Calculated properties

crystal, symmetry, case, theory, result
Mg₂CdZnO₄, P4mm, -, MACE-MPA-0 (machine-learned potential), average volume per atom 11 Å3/atom
monoclinic zirconia, -, +1.5% biaxial strain in the (001) plane, DFT (PBE), maximum first-shell bond length around zirconium 2.328 angstrom; lattice strain perpendicular to the (001) planes -1.317 %